GaP in F-43m, coherent twin boundary on (111), a rotation twin, with 2×10²⁰ free electrons per cm³ by HSE06 on r2SCAN geometries (remark: not checked against measurements; the cell has little or no gap) => fault energy per unit area 17.7 mJ/m²
Cu (copper) in Fm-3m, cubic, coherent twin boundary with (111) as the twin plane by r²SCAN (remark: not checked against measurements) => fault energy per unit area 24.3 mJ/m², unrelaxed fault energy 24.5 mJ/m²
BN (boron nitride) in F-43m, cubic, coherent twin boundary with (111) as the twin plane, a rotation twin, with 10×10²⁰ free holes per cm³ by PBEsol on r2SCAN geometries (remark: not checked against measurements) => fault energy per unit area 76.0 mJ/m²
the intrinsic stacking fault on (111) in a random diamond-cubic Si0.917Ge0.083 alloy, without segregation by r²SCAN (remark: this method missed its lab check) => SFE 55.4 mJ/m²